HISS run on TiRh₃ (Pm3̄m, No. 221), zinc-for-rhodium substitution (Zn_Rh), 1 in 24 finished: electronic DOS in a window of about ±0.4 eV centered on the Fermi energy = 0.492 states/eV per atom
r2SCAN+rVV10 run on lizardite (Mg₃H₄Si₂O₉) (P31m, No. 157), sheet, 2 layers (remark: doubtful) finished: conduction band minimum below the vacuum level = 0.56 eV
GGA-PBEsol run on RuCoAl (F4̄3m, No. 216) finished: electronic DOS in a window of about ±0.4 eV centered on the Fermi energy = 0.963 states/eV per atom, near-E_F spin polarization = 2.70 %, maximum local spin moment = 1.562 Bohr magnetons
GGA-PBEsol run on (100) ScPd₅Ag₂ surface (I4/mmm, No. 139), 4.0 Å film finished: work function φ = 4.64 eV
LDA run on rutile-type IrO₂, copper-for-iridium substitution (Cu_Ir), 1 in 16 finished: electronic DOS in a window of about ±0.4 eV centered on the Fermi energy = 0.548 states/eV per atom, total spin magnetic moment of the cell = 0.001 Bohr magnetons, maximum local spin moment = 0.001 Bohr magnetons
r²SCAN run on (001) LuMoO₄Cl surface (P1̄, No. 2), 13.0 Å film finished: calculated band gap E_g = 2.75 eV
HSE06 run on BaAlGeF (P4/nmm, No. 129) (remark: doubtful: the run may have ended in a false, metastable or unconverged electronic or spin state) finished: calculated band gap E_g = 0.21 eV
optB88-vdW run on Sn₅C₃Ge₂ (P3m1, No. 156) finished: electronic DOS in a window of about ±0.4 eV centered on the Fermi energy = 0.196 states/eV per atom